First-principles data

Formula	Space group	Case	expt.	Functional	Remark	Result
ordered ZnSe<sub>0.2</sub>S<sub>0.8</sub>	I-4m2	-	-	HSE06+D3	-	formation energy -0.93 eV per atom
CuTiF<sub>6</sub> (copper(II) hexafluorotitanate)	P-1	-	-	r2SCAN+rVV10	-	volume 12.0 Å³ per atom
Rb2Sn2(NH3)	P21/c	-	-	r2SCAN+rVV10	-	net magnetic moment 0.00 μB per atom
La2Mg7	P-3m1	-	-	r2SCAN+rVV10	-	volume 26.0 Å³ per atom
ordered Mg<sub>0.5</sub>Cd<sub>0.5</sub>Te	P-4m2	-	-	DFT-HSE06	-	calculated least direct gap 2.29 eV; calculated band gap with spin-orbit coupling 2.00 eV; density 4.70 g/cm³; energy above competing phases 3 meV/atom
Ca<sub>3</sub>Ni<sub>2</sub>Ga<sub>9</sub>	Immm	-	-	DFT-r2SCAN	-	volume 17.7 Å³ per atom
MgIn<sub>2</sub>Te<sub>4</sub> (magnesium indium telluride)	I-4	-	MgIn2Te4 (β-Cu2HgI4 type, I-42m): density = 5.39 g/cm³	r2SCAN+rVV10	-	density 5.15 g/cm³; energy above competing phases -11 meV/atom; cohesive energy 3.05 eV/atom
CdSiN2	Pna21	-	-	DFT-r2SCAN	-	net magnetic moment 0.00 μB per atom
Ca<sub>4</sub>SnN<sub>4</sub>	P-1	(111) surface	-	DFT-r2SCAN	-	surface energy 1.05 J/m²
LiCeCu<sub>2</sub>P<sub>2</sub>	P-3m1	-	-	DFT-r2SCAN	the magnetic order is undecided	largest atomic moment 0.94 μB; magnetisation 0.12 T; size of the spin polarisation at Fermi level 84 %; lead of parallel spins over the best other order 1 meV per magnetic atom
CaV<sub>3</sub>O<sub>8</sub>	C2/m	-	-	r2SCAN+U	-	energy of a vacancy of O in a face 1.87 eV
Y<sub>2</sub>Sc<sub>2</sub>Ge<sub>2</sub>O	I4/mmm	without spin polarization	-	DFT-r2SCAN	-	formation energy -1.63 eV per atom
Cu16Hg7ReSi8Te24S8	Cm	-	-	DFT-r2SCAN	-	density 6.27 g/cm³; energy above competing phases 105 meV/atom; cohesive energy 3.11 eV/atom; states at Fermi level 0.04 per eV per atom
KTlCO<sub>3</sub>	P-3m1	(0001) surface	-	r2SCAN+rVV10	-	semilocal ionisation energy 4.93 eV; semilocal electron affinity 2.64 eV
Bi7Ga16TaS32	I4	-	-	r2SCANh	the magnetic order is undecided	largest atomic moment 1.03 μB; magnetisation 0.02 T
Ca3Ga2Ge4O14	C2	-	-	DFT-r2SCAN	-	bulk modulus 117 GPa